Compound, Symmetry, Functional, ρ_calc [g/cm3], Energy above the convex hull of competing phases [meV/atom], Cohesive energy per atom [eV/atom]
Rb2Li2PbO4, C2/m, DFT (r2SCAN), 5.81, -5, 3.65